| Compound | System | Theory | Remark | Piezoelectrically stiffened longitudinal sound velocity along the c axis [km/s] |
|---|---|---|---|---|
| wurtzite Ga₀.₇₅Sc₀.₂₅N doped with 4.17% In on the cation sites | stress-free, one quasi-random Ga34Sc12In2N48 cell | r²SCAN+rVV10 | not checked against measurements | 7.25 |
| wurtzite Al0.75Sc0.25N with Mg on 2.08% of the cation sites and Zr on 2.08% of the cation sites | stress-free, one quasi-random Al34Sc12ZrMgN48 cell | LDA | - | 8.90 |
| wurtzite Al0.67Sc0.33N with La on 16.7% of the cation sites | (0001) film at +1% biaxial strain, one quasi-random Al24Sc16La8N48 cell | r²SCAN | not checked against measurements | 7.33 |
| wurtzite ZnO with Li on 4.17% of the cation sites and Al on 4.17% of the cation sites | stress-free, one quasi-random Zn44Li2Al2O48 cell | LDA | not checked against measurements | 6.57 |
| Ca-Zr co-doped wurtzite GaN with 12.5% Ca and 12.5% Zr on the cation sites | stress-free, one quasi-random Ga36Ca6Zr6N48 cell | LDA | not checked against measurements | 6.82 |
| wurtzite GaN doped with 33.3% Sc on the cation sites | (0001) film at 0% biaxial strain, one quasi-random Ga32Sc16N48 cell | LDA | not checked against measurements | 7.02 |
| wurtzite AlN with Si on 6.25% of the cation sites and compensating vacancies on 2.08% of the cation sites | (0001) film at +1% biaxial strain, one quasi-random Al44Si3N48 cell | r²SCAN+rVV10 | not checked against measurements | 10.86 |
| wurtzite Al₀.₈₃Sc₀.₁₇N doped with 50% Ga on the cation sites | stress-free, one quasi-random Ga24Al16Sc8N48 cell | PBEsol | - | 8.10 |
| wurtzite GaN doped with 12.5% B on the cation sites | stress-free, one quasi-random Ga42B6N48 cell | r²SCAN | not checked against measurements | 8.14 |
| wurtzite GaN with Sc on 8.33% of the cation sites | (0001) film at +3% biaxial strain, one quasi-random Ga44Sc4N48 cell | LDA | not checked against measurements | 7.41 |
| wurtzite GaN with Zn on 12.5% of the cation sites and Zr on 12.5% of the cation sites | stress-free, one quasi-random Ga36Zn6Zr6N48 cell | PBEsol | not checked against measurements | 6.92 |
| wurtzite Al₀.₆₇Sc₀.₃₃N doped with 16.7% B on the cation sites | stress-free, one quasi-random Al24Sc16B8N48 cell | r²SCAN+rVV10 | - | 8.56 |
| wurtzite Al0.75Sc0.25N with Ga on 8.33% of the cation sites | (0001) film at +3% biaxial strain, one quasi-random Al32Sc12Ga4N48 cell | r²SCAN | not checked against measurements | 8.59 |
| wurtzite AlN with Mg on 16.7% of the cation sites and Ti on 16.7% of the cation sites | (0001) film at -3% biaxial strain, one quasi-random Al32Mg8Ti8N48 cell | LDA | not checked against measurements | 10.01 |
| Ca-Zr co-doped wurtzite AlN with 8.33% Ca and 8.33% Zr on the cation sites | (0001) film at -3% biaxial strain, one quasi-random Al40Ca4Zr4N48 cell | PBEsol | not checked against measurements | 9.81 |
| Na-Sc co-doped wurtzite ZnO with 4.17% Na and 4.17% Sc on the cation sites | stress-free, one quasi-random Zn44Na2Sc2O48 cell | PBEsol | not checked against measurements | 6.19 |